| crystal | system | functional | Bader charge of one O atom 3.0 Å from the defect center [e] | Bader charge of one Hf atom 3.0 Å from the defect center [e] | mean Bader charge per atom for 2 O atoms lying 3.3 Å from the defect center [e] | mean Bader charge per atom for 2 O atoms lying 3.5 Å from the defect center [e] | Bader charge of one O atom 3.6 Å from the defect center [e] | Bader charge of one Hf atom 3.6 Å from the defect center [e] |
|---|---|---|---|---|---|---|---|---|
| baddeleyite-type HfO2 | sulfur incorporated on the oxygen sublattice paired with titanium incorporated on the hafnium sublattice, charge state +2, at the O site coordinated by 3 Hf at 2.04–2.14 Å | r²SCAN | -1.27 | 2.58 | -1.29 | -1.31 | -1.30 | 2.64 |